Task: estimate the DFT-r2SCAN result for BiMn2O6 (No. 162).
Answer: theoretical density 6.89 g/cc, energy above the convex hull of competing phases -7 meV/atom, cohesive energy 4.60 eV/atom and density of states at the Fermi energy 0.10 per eV per atom

When Zr2Pd (amorphous) is measured, the density is 7.84 g/cm³ (melt-spun metallic glass, nominal composition).
Task: estimate the r²SCAN+rVV10 result for MoSi2-type Zr2Pd (No. 139).
Answer: theoretical density 8.07 g/cc, energy above the convex hull of competing phases -38 meV/atom, cohesive energy 5.96 eV/atom and density of states at the Fermi energy 0.60 per eV per atom

Task: estimate the r²SCAN+rVV10 result for BiOSe (I4/mmm).
Answer: theoretical density 8.26 g/cc, energy above the convex hull of competing phases 46 meV/atom and cohesive energy 3.58 eV/atom

Task: estimate the r²SCAN+rVV10 result for MgHg2Te3 (No. 156).
Answer: theoretical density 6.53 g/cc, energy above the convex hull of competing phases 8 meV/atom and cohesive energy 2.24 eV/atom

Task: estimate the DFT-r2SCAN result for Y4ThN4 (No. 87).
Answer: theoretical density 6.94 g/cc, energy above the convex hull of competing phases 112 meV/atom, cohesive energy 6.25 eV/atom and density of states at the Fermi energy 0.39 per eV per atom

Task: estimate the DFT-r2SCAN result for La11Rh4Ga9 (No. 65).
Answer: theoretical density 7.14 g/cc, energy above the convex hull of competing phases 41 meV/atom, cohesive energy 4.50 eV/atom and density of states at the Fermi energy 0.71 per eV per atom

Task: estimate the DFT-r2SCAN result for Ba24NiZr5O36 (No. 147).
Answer: theoretical density 6.08 g/cc, energy above the convex hull of competing phases 54 meV/atom and cohesive energy 5.77 eV/atom

Task: estimate the DFT-r2SCAN result for Dy3Mn2Co7 (No. 166).
Answer: theoretical density 9.33 g/cc, energy above the convex hull of competing phases 13 meV/atom and density of states at the Fermi energy 0.59 per eV per atom

Q: What does DFT-r2SCAN give for MgZr3C2 (P63/mmc)?
A: The theoretical density is 5.18 g/cc, the energy above the convex hull of competing phases is 21 meV/atom, the cohesive energy is 6.38 eV/atom and the density of states at the Fermi energy is 0.46 per eV per atom.

Task: estimate the optB86b-vdW result for Al16BAs15S48 (No. 8).
Answer: theoretical density 2.99 g/cc and energy above the convex hull of competing phases 49 meV/atom

Q: What does DFT-r2SCAN give for Ag2GeTeS2 (Cc)?
A: The theoretical density is 5.27 g/cc and the cohesive energy is 3.20 eV/atom.

Task: estimate the r²SCAN+rVV10 result for HgSbAs (No. 156).
Answer: theoretical density 8.56 g/cc, energy above the convex hull of competing phases 59 meV/atom, cohesive energy 2.15 eV/atom and density of states at the Fermi energy 0.27 per eV per atom